First-principles data

When LiNi2FeO4 (Cmmm) is calculated with r2SCAN+U, the maximum magnetic moment on an individual atom is 4.00 μB, the μ_0M_s is 0.80 T and the energy by which FM order is favored over the best competing order is -66 meV per magnetic atom.
We ran r²SCAN on Pt₂MnAl intermetallic (Fm3̄m, cubic) (remark: the magnetic order is undecided) and found that its maximum magnetic moment on an individual atom is 4.03 μB, its μ_0M_s is 0.00 T, its unsigned degree of spin polarisation at EF is 0.0 % and its energy by which FM order is favored over the best competing order is -2.5 meV per magnetic atom.